Simulation summary

Crystal & Symmetry & System & Functional & Remark & ΔHf [eV atom⁻¹] & experiment \\
\hline
monoclinic KBe4As2P & C2/m, #12 & - & HSE06 hybrid DFT & - & -0.32 & - \\
monoclinic TiSnSSe3 & Cm, #8 & - & r2SCAN meta-GGA & doubtful: it includes the strain energy of another functional's geometry & -0.83 & - \\
orthorhombic GeH3BrClF & Pnma, #62 & - & r2SCAN+rVV10 & - & -0.47 & - \\
MgIrRuMnC & Pmmm & - & r2SCAN meta-GGA & not the ground state & -0.16 & - \\
orthorhombic CoAu4Cu3 & Pmmm, #47 & - & PET-OMat-S (machine-learned potential) & - & 0.03 & - \\
zinc-blende TaN & F-43m & - & r2SCAN meta-GGA & - & -0.84 & TaN (phase not stated): formation enthalpy = -252.3 kJ/mol (298 K) \\
Sc7Fe2Te2 & Imm2 & - & PET-OMat-S (machine-learned potential) & - & -0.50 & - \\
stannite-type CuMn2InSe4 & I-42m & - & DFT-LDA & doubtful: it includes the strain energy of another functional's geometry & -0.32 & - \\
monoclinic Ag8Al3Ga3 & Pm, #6 & ordered Pm structure with 67% unlike-atom pairs & PET-OMat-S (machine-learned potential) & - & -0.03 & - \\
cubic MnIrCoPb & F-43m, #216 & - & TPSS & - & 0.18 & - \\
ZnHgSSe & P2/m & - & r2SCAN meta-GGA & - & -0.25 & - \\
cubic Cr2Os & Fd-3m, #227 & - & DFT-LDA & doubtful: it includes the strain energy of another functional's geometry & 0.02 & - \\
hexagonal CuCNO & P6_3mc, #186 & - & DFT-LDA & - & -0.22 & - \\
tetragonal BeMnTe2 & I-42d, #122 & - & r2SCAN meta-GGA & - & -0.51 & - \\
Ca4ZnTe5 & R-3m & - & DFT (PBEsol) & - & -1.31 & - \\
monoclinic Zn2Ge3 & C2/m, #12 & - & TM & doubtful: it includes the strain energy of another functional's geometry & 0.19 & - \\
monoclinic MoS2 & C2/m, #12 & - & HSE06 hybrid DFT & doubtful: it includes the strain energy of another functional's geometry & -0.73 & MoS2 (P63/mmc): formation enthalpy = -65.8 kcal/mol (298 K, crystalline, fluorine bomb calorimetry) \\
monoclinic Y2Ge2Te7 & C2/m, #12 & - & PET-OMAD-S (machine-learned potential) & - & -0.44 & - \\
tetragonal GdAgOS & P4/nmm, #129 & - & r2SCAN meta-GGA & - & -2.15 & - \\
ScBi3V2O9 & C2/m & - & r2SCAN meta-GGA & doubtful: it includes the strain energy of another functional's geometry & -2.01 & - \\
Li6WO6 & R-3 & - & r2SCAN meta-GGA & - & -2.31 & - \\
monoclinic TaPt5 & C2/m, #12 & - & DFT (PBEsol) & - & -0.54 & - \\
triclinic C20H8Cl2Mn2O8S2 & P-1, #2 & - & DFT-LDA & - & -0.37 & - \\
monoclinic CrSbBi & C2/m, #12 & - & rev-vdW-DF2 & doubtful: it relaxed to a cell whose proportions differ from the given one's by over 8% & 0.17 & - \\